Simulation summary

Crystal, Space group, Theory, Effective LO phonon energy ħω_LO [meV]
CaAl2C2, "P-3m1, #164", DFT-r2SCAN, 70
In3O3N, R-3m, DFT-r2SCAN, 63
chalcopyrite ZnSnN2, -, DFT-r2SCAN, 73
La3AgSiSe7, "P63, #173", DFT-r2SCAN, 23
La6ZnGe2S14, P3, DFT-r2SCAN, 28
BaLa2ZnO5, "I4/mcm, #140", DFT-r2SCAN, 55
GeRuS, "Pmn21, #31", DFT-r2SCAN, 31
Sr2CaP2, Cmc21, r2SCAN+rVV10 and r2SCAN, 31